[GGA-PBEsol] ordered Hf0.25Ti0.75O2 in Immm, biaxial ε∥ = +2.25%, (001) plane: lowest zone-center optical phonon frequency (negative if imaginary) = -194.0 cm⁻¹, orientationally averaged electronic relative permittivity εr,∞ = 7.198, directionally averaged long-wavelength refractive index = 2.683
[SevenNet-0 (machine-learned potential)] VNiGe2Si2 in F222: lowest zone-center optical phonon frequency (negative if imaginary) = 28.10 cm⁻¹
[GGA-PBE] WIr3 in Pm-3m: lowest zone-center optical phonon frequency (negative if imaginary) = 102.9 cm⁻¹
[PBE+D3(BJ)] ZrPCl in P3m1, biaxial ε∥ = -1.6%, (0001) plane: lowest zone-center optical phonon frequency (negative if imaginary) = 134.9 cm⁻¹, orientationally averaged electronic relative permittivity εr,∞ = 10.40, directionally averaged long-wavelength refractive index = 3.225
[PET-OMAD-S (machine-learned potential)] ordered NiP0.5As0.5 in P-6m2: lowest zone-center optical phonon frequency (negative if imaginary) = 131.3 cm⁻¹
[PET-MAD-S 1.6 (machine-learned potential)] K2ZrWSe6 in P4/mmm: lowest zone-center optical phonon frequency (negative if imaginary) = -114.4 cm⁻¹
[RPBE] SiO2 in I41/amd: lowest zone-center optical phonon frequency (negative if imaginary) = 330.5 cm⁻¹
[PET-OMAD-S+D3(BJ) (machine-learned potential)] ordered CdI1.5Cl0.5 in R-3m: lowest zone-center optical phonon frequency (negative if imaginary) = 36.64 cm⁻¹
[PET-OMAD-S (machine-learned potential)] W2MoSe9 in Cmmm: lowest zone-center optical phonon frequency (negative if imaginary) = -99.61 cm⁻¹
[GGA-PBE] villiaumite (NaF), biaxial ε∥ = -1%, (111) plane: lowest zone-center optical phonon frequency (negative if imaginary) = 235.8 cm⁻¹, orientationally averaged electronic relative permittivity εr,∞ = 1.855, directionally averaged long-wavelength refractive index = 1.362, linear birefringence (e-ray index minus o-ray index) = 0.004 [measured: unstrained NaF (Fm-3m): electronic permittivity = 1.7 (table mostly at 300 K), refractive index = 1.34 (average index)]
[GGA-PBEsol] NaPF6 in R-3, on the lattice of NaAsF6: lowest zone-center optical phonon frequency (negative if imaginary) = 49.30 cm⁻¹, orientationally averaged electronic relative permittivity εr,∞ = 1.720, directionally averaged long-wavelength refractive index = 1.312, linear birefringence (e-ray index minus o-ray index) = 0.000
[PBE+D3+SOC] trigonal Te, biaxial ε∥ = -2%, (0001) plane: lowest zone-center optical phonon frequency (negative if imaginary) = 68.50 cm⁻¹
[DFT-LDA] L12 CrPt3: lowest zone-center optical phonon frequency (negative if imaginary) = 125.7 cm⁻¹
[SevenNet-0 (machine-learned potential)] Sr2PbRuO6 in P4/mmm: lowest zone-center optical phonon frequency (negative if imaginary) = -195.3 cm⁻¹
[r²SCAN] W2MoSi6 in C2/m, biaxial ε∥ = -1%, (010) plane: lowest zone-center optical phonon frequency (negative if imaginary) = 134.2 cm⁻¹
[PET-OMat-S (machine-learned potential)] TaS2, sheet: lowest zone-center optical phonon frequency (negative if imaginary) = 227.8 cm⁻¹
[MACE-MPA-0 (machine-learned potential)] NbAg3 in Pm-3m: lowest zone-center optical phonon frequency (negative if imaginary) = 86.82 cm⁻¹
[rigid-ion Morse (force field)] MnZnO2 in Pmc21: lowest zone-center optical phonon frequency (negative if imaginary) = 83.40 cm⁻¹
[MACE-MPA-0 (machine-learned potential)] InBPAs in Pm: lowest zone-center optical phonon frequency (negative if imaginary) = 52.04 cm⁻¹
[PBE+D3(BJ)] As4O3S3 in C2: lowest zone-center optical phonon frequency (negative if imaginary) = 33.58 cm⁻¹
[MACE-MPA-0 (machine-learned potential)] ScGa3O6 in R3: lowest zone-center optical phonon frequency (negative if imaginary) = 148.0 cm⁻¹
[GGA-PBE] InGaNSb in P2221: lowest zone-center optical phonon frequency (negative if imaginary) = -49.09 cm⁻¹
[PET-OMat-S (machine-learned potential)] CdZnNI in R3m: lowest zone-center optical phonon frequency (negative if imaginary) = 14.08 cm⁻¹
[GGA-PBEsol] HgZn3Se2Te2 in Pmm2, +1.5% uniaxial strain along [100]: lowest zone-center optical phonon frequency (negative if imaginary) = 24.39 cm⁻¹
[GGA-PBE] Ti2Pt2SiGe in P-4m2: lowest zone-center optical phonon frequency (negative if imaginary) = 110.7 cm⁻¹
[SevenNet-0 (machine-learned potential)] double perovskite Ba2CaMoO6: lowest zone-center optical phonon frequency (negative if imaginary) = -68.76 cm⁻¹
[DFT-LDA] CuSnO2 in P4mm (remark: doubtful: it relaxed to a cell whose proportions differ from the given one's by over 8%): lowest zone-center optical phonon frequency (negative if imaginary) = 160.5 cm⁻¹
[GGA-PBEsol] antiperovskite Ca3SnO in Pm-3m: lowest zone-center optical phonon frequency (negative if imaginary) = 117.0 cm⁻¹
[PET-OMAD-S+D3(BJ) (machine-learned potential)] cubic PbTiO3 in Pm-3m: lowest zone-center optical phonon frequency (negative if imaginary) = -128.2 cm⁻¹
[MEAM (force field)] MgAl2 in Fd-3m: lowest zone-center optical phonon frequency (negative if imaginary) = 128.1 cm⁻¹
[GGA-PBE] TlAlTi2S6 in Pmm2 (remark: doubtful: it relaxed to a cell whose proportions differ from the given one's by over 8%): lowest zone-center optical phonon frequency (negative if imaginary) = 31.87 cm⁻¹
[PET-OMat-S (machine-learned potential)] hcp Rh, at 6 GPa: lowest zone-center optical phonon frequency (negative if imaginary) = 140.8 cm⁻¹